Calculations on the gas-phase dissociation InEtCl⁻ → InEt + Cl⁻ with ωB97M-V//ωB97X-D3(BJ) (remark: not checked against measurements) yield a dissociation energy D_0 of 1.36 eV.
Calculations on the gas-phase dissociation ZnCl(hfac)⁺ → Zn(hfac)⁺ + Cl (hfac: hexafluoroacetylacetonato) with ωB97M-V//ωB97X-D3(BJ) (remark: not checked against measurements) yield a dissociation energy D_0 of 2.29 eV.
Calculations on the gas-phase dissociation TeHEt⁺ → TeH + C2H5⁺ with ωB97M-V//ωB97X-D3(BJ) (remark: not checked against measurements) yield a dissociation energy D_0 of 1.88 eV.
Calculations on the reaction WF₃Cl₂⁺(g) → WF₃Cl⁺(g) + Cl(g) with ωB97M-V//ωB97X-D3(BJ) (remark: not checked against measurements) yield a dissociation energy D_0 of 3.03 eV.
Calculations on AlCl(NH₂)₂⁺ → NH₂⁺ + AlCl(NH₂) (gas phase) with ωB97M-V//ωB97X-D3(BJ) (remark: not checked against measurements) yield a dissociation energy D_0 of 6.32 eV.
Calculations on the Cl⁻ + AsHCl dissociation channel of isolated AsHCl₂⁻ with ωB97M-V//ωB97X-D3(BJ) (remark: not checked against measurements) yield a dissociation energy D_0 of 1.29 eV.
With ωB97M-V//ωB97X-D3(BJ), we obtain for the gas-phase dissociation FeCpCl(CO)2⁺ → FeCl(CO)2 + Cp⁺ (remark: not checked against measurements; a ground state's spin is unsure) a dissociation energy D_0 of 3.34 eV.
With ωB97M-V//ωB97X-D3(BJ), we obtain for the gas-phase reaction VCl₂⁻ → VCl⁻ + Cl (remark: not checked against measurements) a dissociation energy D_0 of 5.13 eV.
With ωB97M-V//ωB97X-D3(BJ), we obtain for the reaction BFBr₂⁺(g) → BBr₂⁺(g) + F(g) (remark: not checked against measurements) a dissociation energy D_0 of 3.42 eV.
Calculations on the reaction TeF₃⁺(g) → TeF₂⁺(g) + F(g) with ωB97M-V//ωB97X-D3(BJ) (remark: not checked against measurements) yield a dissociation energy D_0 of 3.97 eV.
With ωB97M-V//ωB97X-D3(BJ), we obtain for the gas-phase dissociation Mg(NH2)(NEtMe)⁺ → Mg(NEtMe) + NH2⁺ (remark: not checked against measurements) a dissociation energy D_0 of 7.67 eV.
Calculations on the gas-phase dissociation InBr3(thf)⁻ → InBr2(thf) + Br⁻ (thf: tetrahydrofuran) with ωB97M-V//ωB97X-D3(BJ) (remark: not checked against measurements) yield a dissociation energy D_0 of 1.74 eV.
With ωB97M-V//ωB97X-D3(BJ), we obtain for the gas-phase dissociation Ta(NEt2)⁺ (rearranged) → Ta + NEt2⁺ (rearranged) (remark: not checked against measurements; a ground state's spin is unsure; an atom's spin-orbit lowering may be too small) a dissociation energy D_0 of 2.00 eV.
Calculations on the gas-phase dissociation SnH2(OH2)⁺ (in loosely held pieces) → SnH(OH2)⁺ + H with ωB97M-V//ωB97X-D3(BJ) (remark: not checked against measurements) yield a dissociation energy D_0 of 1.83 eV.
With ωB97M-V//ωB97X-D3(BJ), we obtain for the reaction MoF₅(NH₂)⁺(g) → MoF₄(NH₂)⁺(g) + F(g) (remark: not checked against measurements) a dissociation energy D_0 of 2.30 eV.
Calculations on the gas-phase dissociation SiCl3(NEt2)⁻ → SiCl2(NEt2) + Cl⁻ with ωB97M-V//ωB97X-D3(BJ) (remark: not checked against measurements) yield a dissociation energy D_0 of 1.42 eV.